[r2SCAN with HSE06 band edges] Aurivillius-phase SrBi2Ta2O9 (Cmc2_1, orthorhombic), Pt-on-Sr substitution (Pt_{Sr}), under the most favourable growth conditions for the dopant, Δμ_Pt = 0 eV and Δμ_Sr = -6.16 eV relative to the elemental phases (remark: not checked against measurements): formation energy with Fermi level in mid gap = 2.16 eV
[r2SCAN with HSE06 band edges] zinc blende CdS, Sr-on-Cd substitution (Sr_{Cd}), chemical potentials referenced to the elemental phases (remark: not checked against measurements): formation energy with Fermi level in mid gap = -2.27 eV, most stable charge with Fermi level in mid gap = 0.00 e
[r2SCAN with HSE06 band edges] tetragonal perovskite BaTiO3, vanadium-on-Ba substitution, chemical potentials referenced to the elemental phases (remark: the perfect host is probably unstable at 0 K; not checked against measurements): formation energy with Fermi level in mid gap = 1.50 eV, most stable charge with Fermi level in mid gap = 3 e
[HSE06 hybrid DFT] cubic MgZn7Se8 (F-43m, cubic), Ba-on-Zn substitution (Ba_{Zn}), ordered alloy, 4b site with 4 Se nearest neighbors at an average distance of 2.47 Å, chemical potentials set to those of the pure elements (remark: not checked against measurements): formation energy with Fermi level in mid gap = -0.65 eV, most stable charge with Fermi level in mid gap = 0.00 e, formation energy with Fermi level at valence band top (charge 0) = -0.65 eV